PET-OMat-S (machine-learned potential) gives K₈Au₂TeCl₅ [No. 65] (distant dopant pair) a pairwise interaction energy ΔE_int (positive = repulsive) of 0.745 eV.
HSE predicts that a neutral Pt monovacancy (VPt) (site 2 of 4) in MoPt₉In₂ [No. 123] (24 atoms per supercell) has an electronic density of states near the Fermi level (within about 0.4 eV) of 0.431 states/eV per atom.
rVV10 gives a 2D form of InAlS₃ [No. 36] (1 ML) an E_vac − E_CBM of 5.04 eV.
r²SCAN predicts that ZnSnPBi [Cc] has a V/N of 27.8 Å³/atom.